First-principles data

Task: estimate the r2SCAN+rVV10 result for Cd₂HgTe₂Se (space group No. 119).
Answer: magnetic moment 0.00 μB per atom

Q: What does hybrid DFT (HSE06) give for Pb₂TeO₅ (space group No. 15)?
A: The magnetic moment is 0.00 μB per atom.